{"compound": "KLiTlP", "space_group": "No. 160", "method": "PBEsol+D3(BJ)", "directionally averaged hole effective mass (harmonic mean) [mₑ]": 0.463, "modulus of rigidity (Hill average) [GPa]": 16.16, "Young's modulus (Voigt–Reuss–Hill average) [GPa]": 40.64, "single-crystal elastic constant C11 [GPa]": 57.42, "single-crystal elastic constant C12 [GPa]": 20.30}